Computed values

Crystal	Symmetry	System	Theory	Remark	Result
Ti4HfN5	I4/m	-	DFT (PBE)	-	lattice constant a 6.825 Å; lattice constant c 4.329 Å; density 7.247 g/cm³; mean distance to the nearest neighbour 2.113 Å; shortest distance from N to its first shell of neighbours 2.100 Å; longest distance from N to its first shell of neighbours 2.189 Å
TaN	P6_3/mmc	-	SCAN	-	density of states within about 0.2 eV of the Fermi level 0.217 states/eV per atom
LiNiFeF6	P321	-	PBE+U	-	volume 11 Å³ per atom
CdPbSSe	P3m1	-	r2SCAN meta-GGA	-	volume 32 Å³ per atom
VHfCN	R3m	-	DFT-LDA	-	density of states within about 0.2 eV of the Fermi level 0.438 states/eV per atom; mean Fermi velocity 4.109 10⁵ m/s
CrSe2O6	P2_1/c	-	r2SCAN meta-GGA	-	net moment 0.2 μB per atom
W4S5Se3	Pm	Pm order with 55% unlike pairs	GFN1-xTB (tight binding)	-	calculated band gap 1.6 eV
rock-salt LaP	Fm-3m	-	revPBE	doubtful	density of states within about 0.2 eV of the Fermi level 0.073 states/eV per atom